diffusion of the pair of substitutional Ti and a vacancy on Ni sites along the Σ5 (210)[001] symmetric tilt grain boundary in CsCl-type NiAl
functional: DFT-PBEsol
remark: not checked against measurements; the defect's lowest form includes an antisite, and might come apart
energy change on moving the defect from bulk NiAl to the boundary (negative if energetically favourable): -1.31 eV